Formula  Space group  Case  Method  Remark  Result
NbTa2Se6H3  Cm  -  DFT-LDA  doubtful: it includes the strain energy of another functional's geometry  E_f -0.9 eV atom⁻¹
Ti2NbSi2  P4/mbm  +3% uniaxial strain along [110]  OFR2  -  D(E) averaged from about 0.2 eV below to about 0.2 eV above E_F 0.472 states/eV per atom; elastic strain energy 11.06 meV/atom; uniaxial stress (tension positive) 7.694 GPa
full-Heusler Fe2MnSi  -  [110], [001] shear strain component = +3.6%  r2SCAN meta-GGA  -  D(E) averaged from about 0.2 eV below to about 0.2 eV above E_F 0.913 states/eV per atom; mean carrier speed at the Fermi energy 1.535 10⁵ m/s; spin polarization P close to the Fermi level 99.18 %; max. atomic spin moment m_s 2.832 μ_B; elastic strain energy 8.471 meV/atom; τ 7.062 GPa
In3Fe2  P-3m1  -  DFT (PBEsol)  -  v_t (polycrystal) 1.973 km s⁻¹; θ_D from elastic constants 250.7 K